DFT results

Within PBEsol, an NbOI2-type monolayer of NbOClBr (Cl above, Br below) (polar initial guess, then relaxed) (remark: not checked against measurements) is found to have an effective charge of a metal atom over its polar displacement of 10.2 e.
1L SnGeSeTe (SnS-type, top Ge/Se, bottom Sn/Te) (polar initial guess, then relaxed) was studied in r²SCAN+rVV10 (remark: not checked against measurements; another form is lower than the polar one), where its effective charge of a metal atom over its polar displacement equals 4.8 e.